Simulation summary

HfO2/SiO2 on Si0.75Ge0.25(001) strained to Si, P on Si's site with added H (charge 0; 1.9 Å into the Si0.75Ge0.25 from the Si0.75Ge0.25/SiO2 interface at the channel's upper face; nearest its centre are P at 1.3 Å, H at 1.3 Å and Si at 1.5 Å) in a stack by PBEsol on HSE06 geometries (remark: atoms' shifts narrowly missed their lab check; one small model of the interface; the alloy is an ordered stand-in) → O 1s ΔBE due to the defect (initial state, single atom, r = 4.1 Å from the defect centre) -0.08 eV, O 1s ΔBE due to the defect (initial state, single atom, r = 4.2 Å from the defect centre) 0.05 eV, Si 2p ΔBE due to the defect (initial state, single atom, r = 4.7 Å from the defect centre) -0.03 eV, Si 2p ΔBE due to the defect (initial state, single atom, r = 4.8 Å from the defect centre) -0.03 eV
m-HfO₂(001)/a-SiO₂ heterostructure, O vacancy (charge +1; spin moment 1 μB; 0.7 Å into the monoclinic HfO2 from the interface; nearest its centre are Hf at 1.9 Å, Hf at 1.9 Å and O at 2.3 Å) in a stack by PBEsol on HSE06 geometries (remark: atoms' shifts narrowly missed their lab check; one small model of the interface) → O 1s ΔBE due to the defect (initial state, single atom, r = 2.8 Å from the defect centre) 0.41 eV, Si 2p ΔBE due to the defect (initial state, single atom, r = 2.9 Å from the defect centre) 0.32 eV, O 1s ΔBE due to the defect (initial state, single atom, r = 2.9 Å from the defect centre) 0.30 eV, Si 2p ΔBE due to the defect (initial state, single atom, r = 3.0 Å from the defect centre) 0.58 eV, O 1s ΔBE due to the defect (initial state, single atom, r = 3.1 Å from the defect centre) 0.30 eV, O 1s ΔBE due to the defect (initial state, single atom, r = 3.3 Å from the defect centre) 0.31 eV
a-Al₂O₃-coated a-InGaZn₄O₇, N on O's site with added H (charge +5; spin moment 1 μB; 1.1 Å into the amorphous InGaZn4O7 from the interface; nearest its centre are O at 0.9 Å, H at 1.3 Å and N at 1.3 Å) in a stack by PBEsol on HSE06 geometries (remark: atoms' shifts narrowly missed their lab check; one small model of the interface; includes a wider rearrangement of the stack; atoms move off their sites) → O 1s ΔBE due to the defect (initial state, single atom, r = 3.7 Å from the defect centre) 0.98 eV, defect-induced initial-state O 1s binding-energy shift for one atom 3.8 Å from the defect center (lower-valued of 2 site types at that distance) 0.54 eV, initial-state ΔBE(O 1s) due to the defect (single atom, higher ΔBE of 2 site types 3.8 Å from defect center) 0.82 eV, Zn 2p ΔBE due to the defect (initial state, single atom, r = 4.4 Å from the defect centre) 0.89 eV, O 1s ΔBE due to the defect (initial state, single atom, r = 4.4 Å from the defect centre) 1.15 eV
o-Hf₀.₅Zr₀.₅O₂(100) on a-SiO₂, O vacancy with added F (charge 0; spin moment 1 μB; 0.7 Å into the orthorhombic Hf0.5Zr0.5O2 from the interface; nearest its centre are F at 0.0 Å, Hf at 2.1 Å and Zr at 2.1 Å) in a stack by PBEsol on HSE06 geometries (remark: atoms' shifts narrowly missed their lab check; one small model of the interface; the alloy is an ordered stand-in) → defect-induced O 1s BE shift without final-state effects (mean of 2 atoms 2.9 Å from the defect center) 0.08 eV, defect-induced initial-state Si 2p binding-energy shift for one atom 3.0 Å from the defect center (lower-valued of 2 site types at that distance) 0.08 eV, initial-state ΔBE(Si 2p) due to the defect (single atom, higher ΔBE of 2 site types 3.0 Å from defect center) 0.15 eV, defect-induced O 1s BE shift without final-state effects (mean of 2 atoms 3.0 Å from the defect center) 0.15 eV, O 1s ΔBE due to the defect (initial state, single atom, r = 3.1 Å from the defect centre) 0.12 eV, Hf 4f ΔBE due to the defect (initial state, single atom, r = 3.1 Å from the defect centre) 0.07 eV
a-La₂O₃-coated a-HfO₂, O vacancy (charge +1; spin moment 1 μB; 3.5 Å into the amorphous La2O3 from the interface; nearest its centre are O at 2.4 Å, La at 2.5 Å and La at 2.5 Å) in a stack by PBEsol on HSE06 geometries (remark: atoms' shifts narrowly missed their lab check; one small model of the interface) → defect-induced O 1s BE shift without final-state effects (mean of 2 atoms 3.1 Å from the defect center) 0.10 eV, defect-induced O 1s BE shift without final-state effects (mean of 2 atoms 3.5 Å from the defect center) 0.08 eV, defect-induced O 1s BE shift without final-state effects (mean of 2 atoms 3.8 Å from the defect center) 0.06 eV, O 1s ΔBE due to the defect (initial state, single atom, r = 3.9 Å from the defect centre) 0.10 eV, defect-induced O 1s BE shift without final-state effects (mean of 2 atoms 4.1 Å from the defect center) 0.07 eV, La 3d ΔBE due to the defect (initial state, single atom, r = 4.2 Å from the defect centre) 0.19 eV
amorphous Al₂O₃ film on a β-Ga₂O₃(-201) substrate, O vacancy (charge +2; 0.8 Å into the β-Ga2O3 from the interface; nearest its centre are O at 1.9 Å, Ga at 2.2 Å and Ga at 2.3 Å) in a stack by PBEsol on HSE06 geometries (remark: atoms' shifts narrowly missed their lab check; one small model of the interface; the glass has partly ordered; includes a wider rearrangement of the stack) → defect-induced initial-state O 1s binding-energy shift for one atom 3.2 Å from the defect center (lower-valued of 2 site types at that distance) 0.44 eV, initial-state ΔBE(O 1s) due to the defect (single atom, higher ΔBE of 2 site types 3.2 Å from defect center) 0.51 eV, O 1s ΔBE due to the defect (initial state, single atom, r = 3.3 Å from the defect centre) 0.61 eV, Ga 2p ΔBE due to the defect (initial state, single atom, r = 3.3 Å from the defect centre) 0.54 eV, Ga 2p ΔBE due to the defect (initial state, single atom, r = 3.6 Å from the defect centre) 0.46 eV
a-Al₂O₃-coated a-In₃GaZn₂O₈, interstitial H (charge +1; 3.6 Å into the amorphous Al2O3 from the interface; nearest its centre are H at 0.0 Å, O at 1.0 Å and O at 2.1 Å) in a stack by PBEsol on HSE06 geometries (remark: atoms' shifts narrowly missed their lab check; one small model of the interface; includes a wider rearrangement of the stack) → O 1s ΔBE due to the defect (initial state, single atom, r = 2.6 Å from the defect centre) 0.37 eV, change in O 1s binding energy on introducing the defect (initial-state model, single-atom value, 3rd highest among 3 kinds of site 2.7 Å from the defect centre) 0.28 eV, defect-induced O 1s BE shift without final-state effects (one atom 2.7 Å from the defect center, 2nd highest signed value of the 3 site types there) 0.41 eV, defect-induced O 1s core-level binding energy shift (initial-state approximation, single atom at 2.7 Å from the defect centre, highest-valued of 3 groups there) 0.62 eV, Al 2p ΔBE due to the defect (initial state, single atom, r = 2.7 Å from the defect centre) 0.29 eV, O 1s ΔBE due to the defect (initial state, single atom, r = 2.8 Å from the defect centre) 0.36 eV
Si₄O₅N₂ on (001) silicon, Si dangling bond (backed by three Si, a model of the Pb1 centre) with added O (charge -1; 0.2 Å into the Si from the interface; nearest its centre are O at 0.8 Å, Si at 0.8 Å and Si at 2.4 Å) in a stack by PBEsol on HSE06 geometries (remark: atoms' shifts narrowly missed their lab check; one small model of the interface) → O 1s ΔBE due to the defect (initial state, single atom, r = 3.1 Å from the defect centre) -0.68 eV, O 1s ΔBE due to the defect (initial state, single atom, r = 3.2 Å from the defect centre) -1.02 eV, O 1s ΔBE due to the defect (initial state, single atom, r = 3.3 Å from the defect centre) -0.33 eV, Si 2p ΔBE due to the defect (initial state, single atom, r = 3.5 Å from the defect centre) -0.65 eV, defect-induced initial-state O 1s binding-energy shift for one atom 3.7 Å from the defect center (lower-valued of 2 site types at that distance) -0.40 eV, initial-state ΔBE(O 1s) due to the defect (single atom, higher ΔBE of 2 site types 3.7 Å from defect center) -0.29 eV
a-HfO₂-coated a-In₃GaZn₂O₈, O vacancy with added 2 H (charge +4; 0.7 Å into the amorphous HfO2 from the interface; nearest its centre are O at 0.4 Å, H at 0.7 Å and Zn at 2.0 Å) in a stack by PBEsol on HSE06 geometries (remark: atoms' shifts narrowly missed their lab check; one small model of the interface; includes a wider rearrangement of the stack; the passivant doesn't stay bonded at the defect) → O 1s ΔBE due to the defect (initial state, single atom, r = 5.2 Å from the defect centre) 0.58 eV
a-Al₂O₃-coated a-SiO₂, O vacancy with added 2 H (charge +2; 1.8 Å into the amorphous Al2O3 from the interface; nearest its centre are O at 1.3 Å, H at 1.3 Å and Al at 1.9 Å) in a stack by PBEsol on HSE06 geometries (remark: atoms' shifts narrowly missed their lab check; one small model of the interface; includes a wider rearrangement of the stack) → defect-induced initial-state O 1s binding-energy shift for one atom 3.5 Å from the defect center (lower-valued of 2 site types at that distance) 0.86 eV, initial-state ΔBE(O 1s) due to the defect (single atom, higher ΔBE of 2 site types 3.5 Å from defect center) 1.18 eV, Al 2p ΔBE due to the defect (initial state, single atom, r = 3.5 Å from the defect centre) 1.11 eV, O 1s ΔBE due to the defect (initial state, single atom, r = 3.9 Å from the defect centre) 1.05 eV, O 1s ΔBE due to the defect (initial state, single atom, r = 4.0 Å from the defect centre) 0.80 eV, Al 2p ΔBE due to the defect (initial state, single atom, r = 4.3 Å from the defect centre) 0.83 eV
amorphous HfO2 on amorphous InGaZnO4, Ga vacancy with added 2 H (charge -1; 4.0 Å into the amorphous InGaZnO4 from the interface; nearest its centre are In at 0.4 Å, O at 2.0 Å and O at 2.1 Å) in a stack by PBEsol on HSE06 geometries (remark: atoms' shifts narrowly missed their lab check; one small model of the interface; includes a wider rearrangement of the stack; the passivant doesn't stay bonded at the defect) → initial-state ΔBE(O 1s) due to the defect (single atom, higher ΔBE of 2 site types 5.4 Å from defect center) -0.04 eV
a-ZrO₂-coated a-SiO₂, O vacancy (charge +2; 2.8 Å into the amorphous ZrO2 from the interface; nearest its centre are O at 1.6 Å, O at 1.6 Å and Zr at 1.6 Å) in a stack by PBEsol on HSE06 geometries (remark: atoms' shifts narrowly missed their lab check; one small model of the interface; includes a wider rearrangement of the stack; atoms move off their sites) → O 1s ΔBE due to the defect (initial state, single atom, r = 3.3 Å from the defect centre) 0.88 eV, O 1s ΔBE due to the defect (initial state, single atom, r = 3.4 Å from the defect centre) 0.10 eV, defect-induced initial-state Zr 3d binding-energy shift for one atom 3.5 Å from the defect center (lower-valued of 2 site types at that distance) 0.30 eV, initial-state ΔBE(Zr 3d) due to the defect (single atom, higher ΔBE of 2 site types 3.5 Å from defect center) 0.52 eV